Within r²SCAN+rVV10, TiMn4Cu2Sn [Amm2] is found to have a formation energy of -0.1 eV/atom.

PtI3Cl [Pc] was studied in r²SCAN+rVV10, where its formation energy equals -0.3 eV/atom.

Li5Ru4Rh6Si5 [I4/mmm] was studied in r²SCAN, where its formation energy equals -0.7 eV/atom.

KNaHg2Cl6 [Pmc21] was studied in r²SCAN+rVV10, where its formation energy equals -1.4 eV/atom.

Within r²SCAN, CsAgTe [I4/mmm] is found to have a formation energy of -0.7 eV/atom.

RhAuBi4 [Cm] was studied in r²SCAN, where its formation energy equals -0.1 eV/atom.

CeTh3O8 [Cmmm] was studied in r²SCAN, where its formation energy equals -4.1 eV/atom.

Fe2NiGa [P4/nmm] was studied in GGA-PBE, where its formation energy equals -0.2 eV/atom.